DFT results

Task: estimate the RPBE result for the N_S-Ta_W associate in tungstenite (WS2) [P63/mmc] (2H phase, experimental lattice parameters, -1 charge state, Cs symmetry).
Answer: interatomic distance d_N–W from the defect N, averaged over 2 adjacent W atoms 2.019 angstrom